Simulation summary

HSE06 ΔSCF on r2SCAN+rVV10 geometries gives a Si atom (in C3H9O4Si; bonded to 2 O and C, and to O of the surface) of the adsorbed product of the step O-SiHMe(OEt)* + O3 → O-SiMe(OEt)(OOOH)* (earlier: SiHMe(OEt)2 binds at O-H and loses OEt as EtOH) on α-cristobalite SiO₂(101) surface with 4.9 single silanol groups per nm² (surface coverage 0.61 nm⁻²) (remark: not checked against measurements; the product may have lower forms) a core-level Si 2p3/2 binding-energy shift (relative to Si bonded to H, 2 O and C in gaseous SiHMe(OEt)2) of 1.22 eV.
r2SCAN predicts that the F-N complex (off-center substitutional F at the Mo site, interstitial N) in cubic Mo (molybdenum) (No. 229) (supercell of 108 sites, d(F–N) = 2.76 Å, 2 host neighbors in common, CN(F–Mo) = 5, CN(N–Mo) = 4) has a change in total relaxation volume on association of the two defects of 0.9 Å3, a largest shift in position of any host atom of 0.37 angstrom, a F Bader charge of -0.80 e, a shortest F-Mo interatomic distance of 2.17 angstrom, an off-center displacement of F of 1.13 angstrom and a N Bader charge of -1.49 e.